ordered Cd₀.₅Zn₀.₅S(110) slab [#31], 6.8 Å film
functional: r²SCAN+rVV10+SOC
electron affinity (EA): 3.89 eV